Computed values

With DFT (PBE), we obtain for orthorhombic MnTe in Cmcm (uniaxial ε_[010] = +2.4%, ε$_⊥$ = 0) a net magnetization of 0.0 μB per atom.
Calculations on BiNiO3 in R3c (spins alternating (0001) planes) with DFT-LDA (remark: doubtful) yield a net magnetization of 0.0 μB per atom.
With DFT (PBE), we obtain for tetragonal CaFe$_2$S$_4$ in I4$_1$/amd (at 3 GPa) a net magnetization of 0.0 μB per atom.
With DFT-LDA, we obtain for orthorhombic Co$_5$NiSi$_3$ in Amm2 a net magnetization of 0.3 μB per atom.
With r²SCAN+rVV10, we obtain for Sb2Sr2ZnFe2O8 in I4/mmm a net magnetization of 0.5 μB per atom.
With optB88-vdW, we obtain for orthorhombic MnFe$_2$Pd$_3$Ni$_6$ in Pmm2 (under biaxial strain of +0.8% in the (001) plane) a net magnetization of 1.2 μB per atom.
Calculations on AgNiFeF6 in P42nm with r2SCAN meta-GGA yield a net magnetization of 0.3 μB per atom.
With r2SCAN meta-GGA, we obtain for monoclinic RuNiCu$_2$ in Cm (under biaxial strain of +2% in the (100) plane) a net magnetization of 0.3 μB per atom.
With DFT (PBEsol), we obtain for trigonal Fe$_8$CoNi$_3$ in P$\bar{3}$m1 a net magnetization of 1.8 μB per atom.
With DFT (PBEsol), we obtain for trigonal TaCrMo$_4$N$_6$ in P3m1 a net magnetization of 0.0 μB per atom.
Calculations on hexagonal FePtSb in P$\bar{6}$2m (at 2 GPa) with DFT (PBE) yield a net magnetization of 0.9 μB per atom.
With DFT (PBE), we obtain for Mo3Fe3Sn2 in Amm2 (-1.2% uniaxial strain along [001]) a net magnetization of 0.9 μB per atom.
In the lab, Fe (Im-3m) shows a saturation moment per atom of 2.216 μB (near 0 K). Calculations on Fe in Fm-3m with SCAN (remark: doubtful) yield a net magnetization of 2.5 μB per atom.
With rev-vdW-DF2, we obtain for hexagonal CrTaS$_4$ in P$\bar{6}$m2 (constrained to the CrTaSe$_4$ lattice) a net magnetization of 0.0 μB per atom.
Calculations on tetragonal CuSn$_3$O$_4$ in P4/mmm with DFT (PBEsol) yield a net magnetization of 0.0 μB per atom.
Calculations on calcite-type FeBO$_3$ in R$\bar{3}$c (ferromagnetic configuration) with HSE03 yield a net magnetization of 1.0 μB per atom.
With DFT-LDA, we obtain for Sr2CuWO6 in Fm-3m a net magnetization of 0.1 μB per atom.
With HSE06@PBE, we obtain for cubic Cs$_2$MoNaF$_6$ in Fm$\bar{3}$m (under biaxial strain of +1.2% in the (111) plane) a net magnetization of 0.3 μB per atom.
With DFT (PBEsol), we obtain for monoclinic HfVO$_4$ in P2$_1$ (under biaxial strain of +3% in the (010) plane) a net magnetization of 0.2 μB per atom.
Calculations on cubic GeFe$_2$O$_4$ in Fd$\bar{3}$m (uniaxial ε_[111] = +1.6%, ε$_⊥$ = 0) with DFT (PBE) yield a net magnetization of 1.1 μB per atom.
With PBE+U, we obtain for orthorhombic Na$_2$Li$_2$CrO$_4$ in Cmcm a net magnetization of 0.2 μB per atom.
Calculations on orthorhombic TaMoCo$_4$Ni$_2$ in Amm2 (under biaxial strain of -0.8% in the (010) plane) with DFT-LDA yield a net magnetization of 0.1 μB per atom.
With r2SCAN meta-GGA, we obtain for grattarolaite (Fe$_3$PO$_7$) in R3m (under biaxial strain of -2.25% in the (0001) plane) (remark: not the ground state) a net magnetization of 1.4 μB per atom.
With PBE+U, we obtain for trigonal Ag$_2$MnO$_2$F in P$\bar{3}$m1 a net magnetization of 0.7 μB per atom.
With DFT (PBE), we obtain for TmP in Fm-3m (remark: not the ground state) a net magnetization of 0.8 μB per atom.
With DFT (PBEsol), we obtain for tetragonal CaFeF$_4$ in I4/mcm (under biaxial strain of +2.4% in the (001) plane) a net magnetization of 0.7 μB per atom.
Calculations on monoclinic MnNiO$_2$ in C2/m (constrained to the FeNiO$_2$ lattice) with DFT (PBEsol) yield a net magnetization of 0.0 μB per atom.
Calculations on K2Fe4GeO9 in C2 with r2SCAN meta-GGA yield a net magnetization of 0.0 μB per atom.
As measured, unstrained CoMnP (Pnma) has a saturation moment per atom of 1 μB (approximate). Calculations on hexagonal CoMnP in P$\bar{6}$2m (+1.5% axial strain in the [1$\bar{1}$00] direction) with DFT (PBE) yield a net magnetization of 1.0 μB per atom.
Calculations on tetragonal La$_4$Fe$_3$O$_{10}$ in I4/mmm with DFT (PBEsol) (remark: doubtful) yield a net magnetization of 0.5 μB per atom.
With DFT (PBE), we obtain for orthorhombic CaMnSnO$_4$ in Imma (+2% axial strain in the [100] direction) a net magnetization of 0.7 μB per atom.
Calculations on orthorhombic TaVS$_5$ in Pmm2 (at 9 GPa) with DFT-LDA yield a net magnetization of 0.0 μB per atom.